harmonic transition-state theory on r2SCAN+rVV10//rev-vdW-DF2 predicts that the CH3N(CH2)CHC(CH2)O* + O* → CH2N(CH2)CHC(CH2)O* + OH* step on the (111) surface of Cu (remark: the same calculation in rev-vdW-DF2 missed its lab check on barriers) has a log10 of the forward rate coefficient in s⁻¹ per surface site at 200 °C, for unit coverages of the reactants of 7.6, a log10 of the forward rate coefficient in s⁻¹ per surface site at 300 °C, for unit coverages of the reactants of 8.5, a log10 of the forward rate coefficient in s⁻¹ per surface site at 400 °C, for unit coverages of the reactants of 9.1 and a lg(k_rev/s⁻¹) at 300 °C, site-normalised, unit coverages of 7.7.